DFT results

formula & space group & system & theory & result & lab value \\
\hline
monoclinic uranium silicide (U₂Si) & C2/m, No. 12 & ISPIN = 1 & r²SCAN & density 14.46 g/cm³; cohesive energy 5.39 eV/atom; states at Fermi level 2.00 per eV per atom & - \\
LiB3O5 & Amm2 & - & r2SCANh & calculated band gap 4.0 eV & LiB3O5 (Pna21): band gap = 7.75 eV (298 K, direct) \\
monoclinic thallium copper bromide (TlCu₂Br₃) & Cc, No. 9 & - & r2SCAN+rVV10 & net moment 0.0 μB per atom & - \\
rhombohedral thallium yttrium sulfide (TlYS₂) & R3̄m, No. 166 & - & r2SCAN+rVV10 & bulk modulus 53 GPa & - \\